With GFN1-xTB (tight binding), we obtain for rock-salt VC in Fm-3m (+1.6% biaxial strain in the (001) plane, other dimensions held) (remark: without LO-TO splitting) a highest optical phonon frequency at Γ of 436 cm⁻¹. In experiments on unstrained AlP (F-43m), the zone-centre TO phonon is 54.6 meV (300 K). Calculations on zinc-blende AlP in F-43m, no. 216 (under uniaxial strain of +0.8% in the [110] direction) with DFT-r2SCAN (remark: without LO-TO splitting) yield a highest optical phonon frequency at Γ of 439 cm⁻¹.